Simulation summary

With ωB97M-V//ωB97X-D3(BJ), we obtain for the gas-phase dissociative ionization e⁻ + PtMe3(NH2) → PtMe2(NH2)⁺ + CH3 + 2 e⁻ (remark: not checked against measurements) a thermochemical threshold Eth(0 K) of 9.34 eV.
With CCSD(T)//ωB97X-D3(BJ), we obtain for the gas-phase dissociative ionization e⁻ + TeMe(NiPr2) → Te(NiPr2)⁺ + CH3 + 2 e⁻ (remark: not checked against measurements; a ground state's spin is unsure) a thermochemical threshold Eth(0 K) of 9.09 eV.
With ωB97M-V//ωB97X-D3(BJ), we obtain for the gas-phase ion-pair formation e⁻ + Hf(NMe2)(OH)3 → Hf(OH)3⁻ + NMe2⁺ (rearranged) + e⁻ (remark: not checked against measurements) a thermochemical threshold Eth(0 K) of 9.29 eV.
With B2GP-PLYP-D3(BJ)//ωB97X-D3(BJ), we obtain for gas-phase electron-impact loss of the hmds ligand as a rearranged cation from AlCl2(hmds), leaving neutral AlCl2 with 2 e⁻ in the final state (hmds: bis(trimethylsilyl)amido) (remark: not checked against measurements) a thermochemical threshold Eth(0 K) of 10.47 eV.
With ωB97M-V//ωB97X-D3(BJ), we obtain for dissociative electron attachment to gas-phase Fe(OAc)3 yielding rearranged Fe(OAc)2⁻ and OAc (remark: not checked against measurements) a thermochemical threshold Eth(0 K) of 1.95 eV.
Calculations on the gas-phase dissociative ionization e⁻ + P(NEt2)2(OH) → P(NEt2)(OH) + NEt2⁺ (rearranged) + 2 e⁻ with ωB97M-V//ωB97X-D3(BJ) (remark: not checked against measurements) yield a thermochemical threshold Eth(0 K) of 8.15 eV.
Calculations on the gas-phase dissociative ionization e⁻ + GaH2(hmds) → GaH(hmds)⁺ + H + 2 e⁻ (hmds: bis(trimethylsilyl)amido) with ωB97M-V//ωB97X-D3(BJ) (remark: not checked against measurements) yield a thermochemical threshold Eth(0 K) of 9.21 eV.
With B2GP-PLYP-D3(BJ)//ωB97X-D3(BJ), we obtain for the gas-phase dissociative electron attachment e⁻ + Cr(CO)4(CNMe) → Cr(CO)3(CNMe)⁻ + CO (CNMe: methyl isocyanide) (remark: not checked against measurements; spin-contaminated) a thermochemical threshold Eth(0 K) of 0.66 eV.
Calculations on the gas-phase dissociative ionization e⁻ + TeMe(OtBu) → TeMe⁺ + OtBu + 2 e⁻ with ωB97M-V//ωB97X-D3(BJ) (remark: not checked against measurements) yield a thermochemical threshold Eth(0 K) of 10.52 eV.
With CCSD(T)//ωB97X-D3(BJ), we obtain for the gas-phase dissociative ionization e⁻ + Mg(EtCp)(OH) → Mg(EtCp)⁺ + OH + 2 e⁻ (remark: not checked against measurements) a thermochemical threshold Eth(0 K) of 11.14 eV.
Calculations on the gas-phase dissociative ionization e⁻ + Sb(NEtMe)2(OH) → Sb(NEtMe)2⁺ + OH + 2 e⁻ with PBE0-D3(BJ)//ωB97X-D3(BJ) (remark: not checked against measurements) yield a thermochemical threshold Eth(0 K) of 9.41 eV.
Calculations on the gas-phase dissociative electron attachment e⁻ + NbCl4(NEtMe) → NbCl4⁻ + NEtMe with ωB97M-V//ωB97X-D3(BJ) (remark: not checked against measurements) yield a thermochemical threshold Eth(0 K) of -0.32 eV.
Calculations on the gas-phase dissociative ionization e⁻ + MnCp(CO)(NH3) → MnCp(NH3)⁺ + CO + 2 e⁻ with ωB97M-V//ωB97X-D3(BJ) (remark: not checked against measurements; a ground state's spin is unsure) yield a thermochemical threshold Eth(0 K) of 5.61 eV.
Calculations on the gas-phase dissociative ionization e⁻ + Fe(CO)4(NMe3) → Fe(CO)4⁺ + NMe3 + 2 e⁻ with PBE0-D3(BJ)//ωB97X-D3(BJ) (remark: not checked against measurements; the double hybrid and the other functionals disagree; a ground state's spin is unsure) yield a thermochemical threshold Eth(0 K) of 8.30 eV.
Calculations on the gas-phase ion-pair formation e⁻ + CoCp(PMe3) → Co(PMe3)⁺ + Cp⁻ + e⁻ with B2GP-PLYP-D3(BJ)//ωB97X-D3(BJ) (remark: not checked against measurements) yield a thermochemical threshold Eth(0 K) of 7.46 eV.
With ωB97M-V//ωB97X-D3(BJ), we obtain for the gas-phase dissociative electron attachment e⁻ + CrO2(OH)(OtBu) → CrO2(OH)⁻ + OtBu (remark: not checked against measurements; the double hybrid and the other functionals disagree) a thermochemical threshold Eth(0 K) of 0.13 eV.
Calculations on the gas-phase ion-pair formation e⁻ + V(SMe)4 → V(SMe)3⁺ (rearranged) + SMe⁻ + e⁻ with B2GP-PLYP-D3(BJ)//ωB97X-D3(BJ) (remark: not checked against measurements; spin-contaminated) yield a thermochemical threshold Eth(0 K) of 8.47 eV.
With CCSD(T)//ωB97X-D3(BJ), we obtain for the gas-phase dissociative ionization e⁻ + NbEtCl4 → NbCl4⁺ + C2H5 + 2 e⁻ (remark: not checked against measurements; some of this molecule's thresholds have a large triples correction) a thermochemical threshold Eth(0 K) of 9.38 eV.
With CCSD(T)//ωB97X-D3(BJ), we obtain for the gas-phase dissociative electron attachment e⁻ + SbCl3(OMe2) → SbCl2(OMe2)⁻ (as loosely held pieces) + Cl (remark: not checked against measurements; a ground state's spin is unsure) a thermochemical threshold Eth(0 K) of 1.55 eV.
Calculations on the gas-phase ion-pair formation e⁻ + InCl2(NEtMe) → InCl(NEtMe)⁺ (rearranged) + Cl⁻ + e⁻ with CCSD(T)//ωB97X-D3(BJ) (remark: not checked against measurements) yield a thermochemical threshold Eth(0 K) of 7.17 eV.
Calculations on the gas-phase dissociative electron attachment e⁻ + Mn(OH)(Me-amd) → Mn(OH) + Me-amd⁻ (Me-amd: N,N'-dimethylacetamidinato) with B2GP-PLYP-D3(BJ)//ωB97X-D3(BJ) (remark: not checked against measurements) yield a thermochemical threshold Eth(0 K) of 2.20 eV.
With B2GP-PLYP-D3(BJ)//ωB97X-D3(BJ), we obtain for the gas-phase ion-pair formation e⁻ + CrCp(NH2) → CrCp⁺ + NH2⁻ + e⁻ (remark: not checked against measurements) a thermochemical threshold Eth(0 K) of 9.31 eV.
Calculations on the gas-phase dissociative electron attachment e⁻ + HfCl4(NCMe) → HfCl3(NCMe)⁻ + Cl (NCMe: acetonitrile) with CCSD(T)//ωB97X-D3(BJ) (remark: not checked against measurements) yield a thermochemical threshold Eth(0 K) of 1.90 eV.